{"compound": "SnBaO2", "space_group": "P4mm", "method": "HSE06@PBE", "calculated smallest direct gap [eV]": 1.828}
{"compound": "NaAgCl2", "space_group": "P-3m1", "system": "-1.5% biaxial strain in the (0001) plane", "method": "WC", "calculated smallest direct gap [eV]": 1.493}